Computed values

formula & space group & system & method & remark & result \\
\hline
Sc$_{3}$AuAl$_{2}$ & P4/mmm & (110) facet, 12.0 Å film & r²SCAN+SOC & - & density of states within about 0.2 eV of the Fermi energy 0.718 states/eV per atom \\
Sc$_{5}$Bi$_{4}$Te & I4/m & (110) facet, 13.2 Å film & HSE06 hybrid DFT & - & density of states within about 0.2 eV of the Fermi energy 0.247 states/eV per atom \\
BaGa$_{2}$Ge$_{2}$ & I4/mmm & (100) facet, 17.8 Å film & WC & - & density of states within about 0.2 eV of the Fermi energy 0.392 states/eV per atom \\
TiNb$_{2}$Mo & F-43m & (110) facet, 9.1 Å film & r²SCAN+rVV10 & - & density of states within about 0.2 eV of the Fermi energy 1.257 states/eV per atom \\
CaYRh$_{4}$Sn$_{2}$ & P-6m2 & (11-20) facet, 6.7 Å film & r2SCAN meta-GGA & - & density of states within about 0.2 eV of the Fermi energy 0.556 states/eV per atom \\
MoNi$_{2}$Cu & P4/mmm & (110) facet, 7.3 Å film & DFT (PBEsol) & doubtful & density of states within about 0.2 eV of the Fermi energy 0.887 states/eV per atom \\
Hf$_{6}$AgSb$_{2}$ & - & (10-10) thin film, about 13 Å thick (on the ordered crystal's own axes), with Zr for the outermost Hf & DFT (PBEsol) & - & density of states within about 0.2 eV of the Fermi energy 1.010 states/eV per atom \\
MgGa & P-6m2 & (11-20) facet, 9.5 Å film & r²SCAN+SOC & doubtful & density of states within about 0.2 eV of the Fermi energy 0.370 states/eV per atom \\
CrFe$_{3}$Sb$_{4}$ & P-3m1 & (10-10) facet, 6.8 Å film & HSE06 hybrid DFT & - & density of states within about 0.2 eV of the Fermi energy 0.330 states/eV per atom; spin polarization near the Fermi level 6.18 %; maximum site-projected spin moment 3.660 μ_B \\
ordered Zr$_{0.5}$Ti$_{0.5}$N & P-3m1 & (10-10) facet, 6.3 Å film & DFT (PBEsol) & doubtful & density of states within about 0.2 eV of the Fermi energy 0.508 states/eV per atom \\
Co$_{3}$In$_{2}$O$_{8}$ & C2/m & (110) facet, 4.9 Å film & DFT (PBEsol) & - & density of states within about 0.2 eV of the Fermi energy 0.559 states/eV per atom; spin polarization near the Fermi level -84.58 %; maximum site-projected spin moment 1.637 μ_B \\
Au$_{3}$Ag$_{5}$ & I-4m2 & - & DFT (PBEsol) & - & density of states within about 0.2 eV of the Fermi energy 0.236 states/eV per atom; Voigt–Reuss–Hill shear modulus 35.71 GPa; Hill-averaged Young's modulus 98.67 GPa; C11 164.6 GPa; C12 126.7 GPa; C13 125.4 GPa \\
hafnium diantimonide & I4/mcm & (101) facet, 9.0 Å film & DFT (PBEsol) & - & density of states within about 0.2 eV of the Fermi energy 0.390 states/eV per atom \\
Ni$_{3}$Ge$_{4}$ & C2/m & (001) facet, 9.3 Å film & HSE06 hybrid DFT & - & density of states within about 0.2 eV of the Fermi energy 0.378 states/eV per atom \\
MnNiSn & P6$_{3}$/mmc & (11-20) facet, 8.6 Å film & HSE06 hybrid DFT & - & density of states within about 0.2 eV of the Fermi energy 0.260 states/eV per atom; spin polarization near the Fermi level 1.39 %; maximum site-projected spin moment 4.405 μ_B \\
terbium hexaboride & Pm-3m & (111) facet, 9.4 Å film & DFT (PBEsol) & doubtful & density of states within about 0.2 eV of the Fermi energy 0.911 states/eV per atom \\
TiNiCu$_{2}$ & P4/nmm & (100) facet, 9.2 Å film & HSE06 hybrid DFT & - & density of states within about 0.2 eV of the Fermi energy 0.387 states/eV per atom \\
TiCoAl$_{2}$ & R-3m & (11-20) facet, 4.1 Å film & DFT (PBEsol) & - & density of states within about 0.2 eV of the Fermi energy 1.200 states/eV per atom; spin polarization near the Fermi level -13.73 %; maximum site-projected spin moment 1.312 μ_B \\
CaCuAl & Pnma & (100) facet, 3.5 Å film & WC & doubtful & density of states within about 0.2 eV of the Fermi energy 0.655 states/eV per atom \\
RuNi$_{4}$Al$_{5}$ & C2/m & (110) facet, 7.7 Å film & r2SCAN meta-GGA & - & density of states within about 0.2 eV of the Fermi energy 0.471 states/eV per atom \\
CaCo$_{2}$Sn$_{2}$ & I4/mmm & (101) facet, 11.7 Å film & BEEF-vdW & - & density of states within about 0.2 eV of the Fermi energy 0.893 states/eV per atom \\
AgGeSeS2 & C2/m & - & HSE06+D3(BJ) & - & density of states within about 0.2 eV of the Fermi energy 0.518 states/eV per atom \\
MoPt & P4/mmm & (101) facet, 6.8 Å film & r2SCAN meta-GGA & - & density of states within about 0.2 eV of the Fermi energy 1.075 states/eV per atom \\
FeCo4Ni7 & P-1 & (001) surface, 12.0 Å film & HSE06 hybrid DFT & - & density of states within about 0.2 eV of the Fermi energy 0.185 states/eV per atom; spin polarization near the Fermi level 1.53 %; maximum site-projected spin moment 3.360 μ_B \\